Crystal & Symmetry & Theory & Remark & Maximum Gamma-point phonon wavenumber with the LO-TO correction [cm^-1] \\
\hline
1T-TiSe2 & P-3m1 & r2SCAN-L & the same as without the splitting, since it is a metal in r²SCAN-L & 292 \\